CsEr6CI12 [R-3] (at 600 K) was studied in r²SCAN+rVV10, where its κ_L ∥ a (within one 100 nm grain) equals 0.25 W/(m·K), its b-axis lattice thermal conductivity of a single 100 nm grain equals 0.25 W/(m·K) and its single-grain lattice thermal conductivity κ_l (c axis, 100 nm grain) equals 0.31 W/(m·K).